DFT results

Calculations on SiI2CH3 on the Sc/Si-terminated ScSi(010) surface (c < a < b setting) with rev-vdW-DF2 (remark: some starts fell apart, so it may be short-lived) yield a shortest Si-Sc distance (adsorbate Si, surface Sc) of 2.73 Å, a shortest I-Sc distance (adsorbate I, surface Sc) of 2.96 Å, a C–H bond length in the adsorbate of 1.10 Å, a C–Si bond length in the adsorbate of 1.91 Å and a longest intra-adsorbate Si-I bond length of 2.87 Å.
With r2SCAN+rVV10, we obtain for a neutral Se atom on Ge's site in Ge(110) surface covered with adsorbed chlorine (1.36 nm² cell) (remark: includes the strain of a crowded layer; the dopant has lost some of that site's bonds) an avg. Se-host bond length (Se in atomic layer 2) of 2.51 Å.
Calculations on the gas-phase abstraction Rh(EtCp)(CO)2 + O → Rh(cyclo[C(CH2CH2)CHCHCHCH])(CO)2 + OH with transition-state theory with Eckart tunneling on r2SCAN-D4//ωB97X-D3(BJ) (remark: not checked against measurements; overstated, as the saddle lies below the reactants) yield a log10 k at 100 °C (high-pressure limit, k in cm³ molecule⁻¹ s⁻¹) of -9.2, a log10 k at 200 °C (high-pressure limit, k in cm³ molecule⁻¹ s⁻¹) of -9.2, a log10 k at 300 °C (high-pressure limit, k in cm³ molecule⁻¹ s⁻¹) of -9.2 and a log10 k at 400 °C (high-pressure limit, k in cm³ molecule⁻¹ s⁻¹) of -9.1.
With RPBE on r2SCAN geometries, we obtain for Fe hopping between interstitial positions in Ti2CN [I41/amd] (an ordered alloy) a magnetic moment of Fe in the lowest-energy state of 0.66 Bohr magnetons.
Calculations on the reaction AlH3(N(CH3)3)* → AlH3* + N(CH3)3* on Al-terminated Al3Ta(110) precovered with 7.2 Cl per nm² (1.4 nm² cell) with harmonic transition-state theory on RPBE//rev-vdW-DF2 (remark: the layer has a lower arrangement that the search missed; the surface itself rearranges; may include a further rebuilding of the surface; may be too fast, as any rise to the separated fragments isn't counted; further bonds break past the saddle) yield a base-10 logarithm of the reaction probability per incident gas molecule at 300 °C, if not blocked by the layer of -10.2.
Calculations on an In atom (bonded to 5 O; 2.00 Å from the defect) at an O vacancy (charge +2; the missing O was bonded to 1 In and 3 Ga; nearest metals In at 2.0 Å, Ga at 2.3 Å, Ga at 2.3 Å, Ga at 2.6 Å and Ga at 3.4 Å) in a-In–Ga–Zn–O with cation ratio In:Ga:Zn = 1:2:1 with DFT-r2SCAN (remark: not checked against measurements; a learned potential made the glass; includes a lasting rearrangement of the glass; without the cell's charged background, about 0.2 eV higher per unit of positive charge; with the core hole its sign may differ) yield an initial-state In 1s binding energy relative to the average for indium in the defect-free film of 0.62 eV and a change in the atom's initial-state In 1s binding energy on introducing the defect of 0.16 eV.
With DFT-r2SCAN, we obtain for one He atom captured by the Al monovacancy in NbAl3 [I4/mmm] (the lowest of the inequivalent Al sites, He next to 4 Nb and 8 Al) a minimum He-Nb distance of 2.76 Å, a minimum He-Al distance of 2.86 Å and an off-center displacement of He from the vacancy at the nearest ideal Al site of 0.00 Å.
Calculations on Rh_Ti in C49-TiSi2(021) (Si termination, site depth 1.3 Å) (axes a < c < b) with rev-vdW-DF2 (remark: the real surface would probably be partly covered by its own adatoms) yield a Δz of Rh from the topmost clean-surface atoms (positive outward) of -1.57 Å, a Δr(Rh) relative to the lattice site of 0.37 Å, a closest rhodium–silicon contact distance of 2.39 Å, a Bader charge on Rh of -0.88 e and a maximum displacement of the host atoms of 0.34 Å.